DFT results

Calculations on an As atom occupying a Si lattice site (As(Si)) (site 1 of 3) in orthorhombic GaSi₃Sr₄ (Pmm2, no. 25) (1 in 12) with SG4 yield a D(E) averaged from about 0.4 eV below to about 0.4 eV above E_F of 0.471 states/eV per atom. Calculations on a Sn atom occupying a Sb lattice site (Sn(Sb)) in trigonal Pd₆Sb₃Y₂ (P31m, no. 157) (1 in 9) with TM yield a D(E) averaged from about 0.4 eV below to about 0.4 eV above E_F of 0.445 states/eV per atom. With TM, we obtain for a Ru atom occupying a Ta lattice site (Ru(Ta)) in 1T-tantalum(IV) sulfide (11.1% Ru) a D(E) averaged from about 0.4 eV below to about 0.4 eV above E_F of 0.390 states/eV per atom. With r2SCAN meta-GGA, we obtain for a neutral Sr vacancy (V(Sr)) in tetragonal As₂CoRuSr (I-4m2, no. 119) (25-atom cell) a D(E) averaged from about 0.4 eV below to about 0.4 eV above E_F of 0.366 states/eV per atom.